Calculated properties

We ran r2SCAN on Y₃Mg₂N₄Cl (R3̄m) and found that its V/N is 15.4 Å³ per atom.